Simulation summary

bare cubic TaN(100), distorted, F atom (bonded to Ta of the surface; one of 2 alike) of reacted F2 (split into 2 × F (on Ta)), coverage 0.65 per nm² | r2SCAN on r2SCAN+rVV10 geometries (remark: the thin slab distorts; the surface is metastable, as it has a lower form; other products may be lower) | Bader charge of F (ground state) -0.68 e | Bader charge of F (with the core hole, counting its charge) 0.01 e | adsorbate's gain of Bader electrons with the core hole (which overstates the charge transfer) 0.34
reaction Cu(acac)2* → Cu(acac)* + acac* on Al-terminated θ-CuAl2(001) precovered with 10.9 O per nm², 1.83 nm² cell, acac: acetylacetonate | r2SCAN+rVV10//rev-vdW-DF2 (remark: the same calculation in rev-vdW-DF2 missed its lab check on clean surfaces' barriers; the layer has a lower arrangement that the search missed; the surface itself rearranges; counts from the reactant's rearranged layer; the top may be too high, as its layer is in a higher form than the reactant's; only an estimate, as no saddle converged; further bonds break past the saddle) | energy of the transition state relative to the gas-phase reactant -4.40 eV
Mo2N [I41/amd], randomly placed Al atoms on Mo sites, 12.0 per 100 lattice sites, or 18% of the Mo sites | DFT-PBEsol (remark: the perfect host distorts too; even the perfect host changes shape in PBEsol, so it may not keep this structure) | shortest distance from Al to the nearest Al 2.80 Å | shortest distance from Al to the nearest N 1.93 Å | shortest distance from Al to the nearest Mo 2.63 Å | shortest distance from N to the nearest N 2.63 Å | shortest distance from N to the nearest Mo 2.04 Å | shortest distance from Mo to the nearest Mo 2.54 Å
near-interface O vacancy with added NH, for a-Al2O3 on a-InGaZn4O7, 0.1 Å into the amorphous Al2O3 from interface 1 | HISS (remark: one site in one model; a metastable level in HSE06; the passivant doesn't stay bonded at the defect; the same calculation in HSE06 missed its lab check) | transition level above valence band of amorphous InGaZn4O7 (+1/0) 1.58 eV
rutile TiO2 with 2 Bi for Ti and 1 O vacancy in 16 formula units, lowest arrangement found, stress-free, space group Cm, the ideal rutile cell's axes a ≤ b | PBEsol on r2SCAN+rVV10 geometries (remark: this method missed its lab check; the rutile cell can't hold a distortion that may lower it) | optical permittivity along a 7.23 | optical permittivity along b 7.23 | optical permittivity along c 8.41
binding of HO2⁻ to [Mn(HO2)2(H2O)4]⁺ in water to form [Mn(HO2)2(H2O2)(OH)(H2O)2] and H2O, ligand, in any protonation state: peroxide | ωB97M-V/SMD//B3LYP-D4 with 12 explicit outer waters (remark: this method missed its lab check; the method's mean absolute error on like measurements is 1.8 log units) | log10 of the binding constant at 25 °C 5.3 | standard Gibbs energy of reaction at 25 °C -30.3 kJ/mol
substitutional O at a top-layer Si site of the Si-terminated CoSi2(111) surface, O relaxes off the site | r2SCAN+rVV10 on rescaled rev-vdW-DF2 geometries (remark: the same calculation in rev-vdW-DF2 missed its lab check on pure metals; the thin clean slab is slightly more stable with its upper planes slid) | substitution energy (O taken from gaseous H2O minus H2, Si returned to solid Si) 1.51 eV
a-In-Ga-O (cation ratio In:Ga = 1:2), O atom (bonded to 1 In and 2 Ga at 1.89 to 2.05 Å), defect-free, quenched sample 2 | DFT-r2SCAN (remark: such values missed their lab check; a learned potential made the glass) | quadrupole coupling C_Q of ¹⁷O 4.91 MHz | field-gradient asymmetry η 0.16
amorphous TiO2 with 4.1 OH per nm², acetic acid adsorbed, 1.46 nm² cell | r2SCAN+rVV10 (remark: not checked against measurements; one patch of a glass that a learned potential made) | molecular adsorption energy (negative if bound) -1.35 eV
adsorbate-free Co(0001), O atom (in MoO2; bonded to Mo) of the adsorbed product of the step MoO2Cl* → MoO2* + Cl* (earlier: MoO2Cl2 dissociates at its bond to Cl), coverage 1.19 per nm² | RPBE ΔSCF on r2SCAN+rVV10 geometries (remark: not checked against measurements; the product may have lower forms) | core-level O 1s binding-energy shift (relative to O bonded to Mo in gaseous MoO2Cl2, after adding the adsorbate-free surface's work function) -4.04 eV
amorphous Ta2O5 with a surface OH density of 4.7 nm⁻², reaction O-H* + HfCp(NMe2)3 → O-Hf(C5H5)(NMe2)2* + HNMe2 (first ligand exchange), 1.27 nm² cell | HSE06-D3(BJ)//r2SCAN+rVV10 (remark: one patch of a glass that a learned potential made) | theoretical gap of the thin slab with its surface states (before the step) 4.80 eV | highest occupied level of the slab (before the step, relative to vacuum) -7.42 eV | lowest unoccupied level of the slab (before the step, relative to vacuum) -2.61 eV | theoretical gap of the thin slab with its surface states (after the step, with any gaseous product gone) 3.31 eV | highest occupied level of the slab (after the step, with any gaseous product gone, relative to vacuum) -5.48 eV | lowest unoccupied level of the slab (after the step, with any gaseous product gone, relative to vacuum) -2.17 eV
O interstitial defect in amorphous InGaZnO4, cooling rate = 270 K/ps, at a site where it rests at charge 0 as a peroxide ion, with O bonded to Ga at 2.10 Å, In at 2.19 Å, Ga at 2.28 Å, and O bonded to In at 2.22 Å, In at 2.24 Å | DD-PBE0 (remark: a learned potential made the glass; not checked against measurements, and a related check on crystals missed; one site in one model; includes a lasting rearrangement of the glass) | transition level below conduction band (0/-2) 1.57 eV | transition level above valence band (0/-2) 2.01 eV
single Sb atom on free-standing graphene with a three-atom vacancy | RPBE on r2SCAN+rVV10 geometries (remark: the same calculation in r2SCAN+rVV10 missed its lab check) | binding energy (at its deepest site, against the free atom, positive if bound) 4.12 eV | energy relative to the free atom (at the transition state for passing through) -1.77 eV | energy relative to an adatom on the pristine sheet (at its deepest site) -4.20 eV | energy relative to an adatom on the pristine sheet (at the transition state for passing through) -1.86 eV
metathesis reaction Ga(C2H5)3 + Si2H6 → GaH(C2H5)2 + CH3CH2SiH2SiH3 in the gas phase | ωB97M-V//ωB97X-D3(BJ) | Eckart tunneling factor at the highest transition state (100 °C) 1.1 | Eckart tunneling factor at the highest transition state (200 °C) 1 | Eckart tunneling factor at the highest transition state (300 °C) 1 | Eckart tunneling factor at the highest transition state (400 °C) 1
MoF5* + Al* -> MoF4* + AlF* on Mo (110) | RPBE//rev-vdW-DF2 (remark: this method puts whole depositions too far uphill) | reaction energy (each species adsorbed separately) -1.39 eV
gaseous Nb(NtBu)(NMe2)3, from the crystal with space group R-3, 2 formula units per primitive cell, an ordered model of a disordered crystal | rev-vdW-DF2 | dipole moment 0.94 D | lowest harmonic wavenumber 19 cm-1 | mean Nb-N bond length 1.956 Å
reaction Ge(OH)3-OH + F⁻ (Ge–O cleavage, aq), 3 further explicit waters, etchant at 1 mol/L, associative path | r2SCAN-D4/SMD//B3LYP-D4 (remark: this method missed its lab check) | Gibbs energy of the reactant complex relative to the separated reactants (25 °C) 5.9 kJ/mol | Gibbs energy of the first transition state relative to the separated reactants (Ge-F forms, 25 °C) 17.0 kJ/mol | Gibbs energy of the first intermediate relative to the separated reactants (adduct, 25 °C) 3.6 kJ/mol | Gibbs energy of the second intermediate relative to the separated reactants (adduct, 25 °C) 50.2 kJ/mol | Gibbs energy of the third transition state relative to the separated reactants (Ge-O breaks and H transfer, 25 °C) 52.1 kJ/mol | Gibbs energy of the product complex relative to the separated reactants (25 °C) 3.3 kJ/mol
gas-phase reaction HfI(OMe)3 → HfI(OMe)2 + OMe | CCSD(T)//PBE0-D3(BJ) (remark: not checked against measurements) | bond dissociation enthalpy at 298 K 508.7 kJ/mol
hydroxylated monoclinic ZrO2 (-111) surface with a bridging OH density of 4.5 nm⁻², reaction O-H* + HfCl4 → O-HfCl3* + HCl at a full inhibitor layer of butanal (bound by butanal + H* → C4H9O*; 3.0 per nm²), 1.33 nm² cell, gas at 10 Pa | transition-state theory on HSE06-D3(BJ)//r2SCAN+rVV10 (remark: not checked against measurements; a lower path may exist; from a constrained structure, not a true saddle; the top may be a constrained point on the way into the layer; with estimated vibrations) | log10 of the rate constant of the reaction from the adsorbed state in s⁻¹ (250 °C) -1.0
amorphous In-Ga-Zn oxide (In:Ga:Zn = 3:1:2), Ga atom (bonded to 4 O; 3.65 Å from the defect) at an O vacancy (charge +2; the missing O was bonded to 1 In, 1 Ga and 2 Zn; nearest metals Ga at 1.9 Å, In at 2.4 Å, Zn at 2.4 Å, Zn at 2.9 Å and Zn at 3.0 Å) | DFT-r2SCAN (remark: not checked against measurements; a learned potential made the glass; includes a lasting rearrangement of the glass; without the cell's charged background, about 0.2 eV higher per unit of positive charge; with the core hole its sign may differ) | initial-state Ga 1s binding-energy shift (relative to its element's mean in the defect-free film) 0.04 eV | initial-state Ga 1s binding-energy shift (relative to the same atom without the defect) 0.37 eV
In-Ga-Zn oxide (amorphous, 5:1:6 metal atomic ratio), O atom (bonded to 3 In and 1 Zn; 3.83 Å from the defect) at interstitial H (charge +1; as a hydroxyl; nearest metals Zn at 2.2 Å, Zn at 2.3 Å, Zn at 2.4 Å, In at 2.8 Å and In at 2.9 Å) | DFT-r2SCAN (remark: such values missed their lab check; a learned potential made the glass) | quadrupole coupling C_Q of ¹⁷O 1.84 MHz | field-gradient asymmetry η 0.62
Ni2Al3 [P-3m1], O migration by the interstitial mechanism, at the highest saddle for diffusion within the (001) plane, O next to 2 Al and 1 Ni | DFT-r2SCAN | Bader charge of O -1.57 e | Bader volume of O 12.2 Å³
elementary step AlHCl* → AlCl* + H* at the Al/Sc-terminated (111) surface of Al3Sc | optB88-vdW//rev-vdW-DF2 (remark: this method puts whole depositions too far uphill) | reaction energy (each species adsorbed separately) -0.08 eV
Ce:HfO2 in the non-polar Pbcn phase, 12.5% Ce on cation sites, stress-free, one quasi-random Hf28Ce4O64 cell | r2SCAN+rVV10 | effective coordination number of Ce 6.0 | mean bond length of Ce 2.249 Å | effective coordination number of Hf 5.8 | mean bond length of Hf 2.084 Å | effective coordination number of O 2.9 | mean bond length of O 2.097 Å
Sn-substituted rutile TiO2 (1 Sn_Ti per 8-f.u. cell), (110) film clamped to the lattice of SnO2, space group Cm, the ideal rutile cell's axes a ≤ b, single domain at 0 K and fixed strain | DFT-PBEsol (remark: the same calculation in r2SCAN+rVV10 missed its lab check; a very soft mode makes the permittivity uncertain normal to the film; the cell is polar, so this may be a frozen ferroelectric's response; undoped rutile TiO2 comes out much too soft) | lowest principal static permittivity 42.9 | middle principal static permittivity 89.5 | highest principal static permittivity 169
otherwise clean Si(001)-(2×1) surface, reaction H* + Br* → HBr(g) (recombinative desorption) at the two atoms of one dimer (Si-H and Ge-Br), 2.36 nm² cell | r2SCAN+rVV10 | zero-point correction to the reaction energy (to the separated products) -0.09 eV
gas-phase EI fragmentation pathway TaH3 + e⁻ → TaH2 + H⁺ + 2e⁻ | CCSD(T)//ωB97X-D3(BJ) (remark: not checked against measurements; a ground state's spin is unsure) | thermochemical threshold energy at 0 K 16.80 eV
clean (10-10)-oriented GaN surface, O atom (in ClMoO2; bonded to Mo, and to Ga of the surface) of the adsorbed product of the step MoO2Cl2 → MoO2Cl* + Cl*, coverage 1.01 per nm² | HSE06 ΔSCF on r2SCAN+rVV10 geometries (remark: not checked against measurements; the product may have lower forms; less sure, as electrons probably drifted into a level that the hole pulls down) | core-level O 1s binding-energy shift (relative to O bonded to Mo in gaseous MoO2Cl2) -2.77 eV
clean TiN (100) facet, reaction MoO2Cl2 → MoO2Cl* + Cl* at a full inhibitor layer of diethyl sulfide (bound by Et2S → C2H5S* + C2H5*; 2.2 per nm²), less one molecule per cell,, 1.78 nm² cell, gas at 10 Pa | transition-state theory on rev-vdW-DF2//r2SCAN+rVV10 (remark: not checked against measurements; from a constrained structure, not a true saddle; with estimated vibrations) | Arrhenius activation energy of the reaction from the adsorbed state (400 °C) 1.27 eV | log10 of the rate constant of the reaction from the adsorbed state in s⁻¹ (400 °C) 3.7 | log10 of the reverse rate constant in s⁻¹ (400 °C) 7.2 | log10 of the forward rate per site in s⁻¹, ignoring the reverse reaction (400 °C) 3.6
In-Ga-Zn oxide (amorphous, 1:1:4 metal atomic ratio), In atom (bonded to 6 O; 3.34 Å from the defect) at interstitial H (charge -1; as H on metal; nearest metals Zn at 1.6 Å, Zn at 1.8 Å, In at 2.9 Å, Zn at 3.0 Å and In at 3.3 Å) | DFT-r2SCAN (remark: such values missed their lab check, which had only other elements; a learned potential made the glass; usually not the lowest form at this charge; the sign means little, as η is near 1) | quadrupole coupling C_Q of ¹¹⁵In 272 MHz | field-gradient asymmetry η 0.93
ordered Hf0.5Zr0.5O2 [Pc, monoclinic], O_i, polar orthorhombic phase, Hf and Zr in alternate (001) planes, charge 0, at a 3-fold site of O, C1 symmetry, local vibrational mode: the only one, mainly a stretch of O-O | DFT-r2SCAN (remark: the structure may be metastable in r2SCAN) | share of the mode's kinetic energy (on the defect's O) 0.54 | share of the mode's kinetic energy (on an O 1.45 Å from the defect's O) 0.44
amorphous In2O3 (a-In2O3), O atom (bonded to 4 In; 3.62 Å from the defect) at an O vacancy holding two H (charge +2; as one H on metal and a hydroxyl; the missing O was bonded to 4 In; nearest metals In at 1.9 Å, In at 2.2 Å, In at 2.3 Å, In at 2.5 Å and In at 3.7 Å) | LAK on r2SCAN geometries (remark: such values missed their lab check; a learned potential made the glass) | quadrupole coupling C_Q of ¹⁷O 3.20 MHz